Simulation summary

At the harmonic transition-state theory on r²SCAN+rVV10//rev-vdW-DF2 level, WO2(C2H5)Cl* → WO2Cl* + C2H5* on W(110) (remark: the same calculation in rev-vdW-DF2 missed its lab check on barriers) shows a log10 of the forward rate constant in s⁻¹ at 200 °C of 7.4, a log10 of the forward rate constant in s⁻¹ at 300 °C of 8.4, a log10 of the forward rate constant in s⁻¹ at 400 °C of 9.0 and a log10 of the reverse rate constant in s⁻¹ at 300 °C, per site at unit coverages of 2.3.
According to rev-vdW-DF2, chd adsorbed on Ru(0001) precovered with 1.3 cod per nm² (1.59 nm² cell, chd: 1,3-cyclohexadiene, cod: 1,5-cyclooctadiene) (remark: this method missed its lab check on clean surfaces; an adsorbed state may be short-lived) has a ΔE_ads (negative for stable adsorption) of -2.04 eV.